DFT results

Task: estimate the r²SCAN result for orthorhombic PtNi6AgAl8 (space group No. 65).
Answer: density of states within about 0.4 eV of the Fermi level 0.364 states/eV per atom

Q: What does vdW-DF-C09 give for Ga4TeSe3 (space group Cm) (+2.4% uniaxial strain along [010]) (remark: doubtful: the differences between the cells may be largely numerical noise or rounding)?
A: The hole mass (harmonic mean over directions) is 0.222 m_e.